Computed values

tetragonal Ta2MnAu9 intermetallic in P4/mmm
functional: r²SCAN
remark: doubtful
bulk elastic modulus: 157 GPa

orthorhombic In4PAsSb2 in Amm2, external pressure of 1 GPa
functional: r²SCAN
bulk elastic modulus: 56 GPa

rhombohedral Mg3Pt2Cd2 intermetallic in R-3m, with the lattice vectors of Mg3Pt2In2
functional: PBEsol
bulk elastic modulus: 86 GPa

tetragonal beryllium mercury sulfide (BeHg3S4) in I-42m
functional: PET-OMat-S (machine-learned potential)
bulk elastic modulus: 58 GPa

Cs2PtF5 in P4/mmm
functional: PET-MAD-S 1.6 (machine-learned potential)
bulk elastic modulus: 23 GPa

tetragonal CaAuGa3 intermetallic in I4mm
functional: PET-OMat-S (machine-learned potential)
bulk elastic modulus: 57 GPa

hexagonal nickel germanide (Ni7Ge) in P-6m2
functional: SevenNet-l3i5 (machine-learned potential)
bulk elastic modulus: 196 GPa

BaSrZn2 in R3m
functional: r²SCAN
bulk elastic modulus: 16 GPa

PtNi5 in P-62m
functional: EAM (force field)
bulk elastic modulus: 192 GPa

Ta5WRu6 in Immm
functional: r²SCAN
bulk elastic modulus: 275 GPa

cubic ZnNiC6N6 in Fm-3m
functional: PBEsol
bulk elastic modulus: 57 GPa

orthorhombic Fe5Ir intermetallic in Amm2
functional: SevenNet-0 (machine-learned potential)
remark: doubtful: it relaxed to a cell whose proportions differ from the given one's by over 8%
bulk elastic modulus: 161 GPa